{"compound": "MgHgPtO4", "space_group": "Imma", "method": "r²SCAN", "splitting of the top two valence bands [eV]": 0.00}